{"compound": "(111)-oriented Sc3Sn surface", "space_group": "Pm-3m", "system": "10.3 Å thick", "method": "DFT (LDA)", "density of states within about 0.2 eV of the Fermi level [states/eV per atom]": 1.908}
{"compound": "Cs2ThI4Br2", "space_group": "I4/mmm", "method": "hybrid DFT (HSE06)", "volume [Å³ per atom]": 48.7}
{"compound": "(001)-oriented CdGa2SnO6 surface", "space_group": "C2/c", "system": "11.1 Å thick", "method": "DFT (LDA)", "remark": "doubtful: it includes the strain energy of another functional's geometry", "surface energy [J/m²]": 1.27}
{"compound": "Mg2MoPd9", "space_group": "P4/mmm", "system": "neutral Pd vacancy (site 3 of 4), 48-atom cell, from the pure elements", "method": "vdW-DF3-opt1", "remark": "doubtful: it includes the strain energy of another functional's geometry", "formation energy [eV]": 1.64}